{"formula": "tetragonal Na4CO4", "sg": "I-42m, tetragonal", "xc": "a calculation of effective masses (r2SCAN on HSE06's structure, without spin-orbit coupling)", "effective hole mass mh* along the direction of largest mass [m_e]": 15.92, "splitting between the top two valence bands at the VBM [eV]": 0.28, "smallest r²SCAN direct gap between the first and second conduction bands near the band edge [eV]": 4.81, "minimum VB1–VB2 splitting over states near the VBM [eV]": 0.07, "splitting between the spin-up and spin-down conduction band minima [eV]": 0.00, "energy separation between the VBM and the opposite-spin valence band edge [eV]": 0.00}